Crystal, Space group, System, experimental value, Functional, Remark, Result
TaSbO4, Pna21, (011) surface, -, DFT-r2SCAN, -, surface formation energy 0.89 J m-2
Ti4CeC2O4, "P2/m, #10", -, -, DFT-r2SCAN, the magnetic order is undecided, total magnetic moment per atom 0.10 μB/atom
chalcopyrite cadmium silicon arsenide, "I-42d, #122", -, formation enthalpy = -74.5 kJ/mol, SCAN, -, ΔHf -0.17 eV atom⁻¹
CuGeB6, "Cmce, #64", (111) slab, -, DFT-r2SCAN, perhaps lowered by a distortion, surface formation energy 1.85 J m-2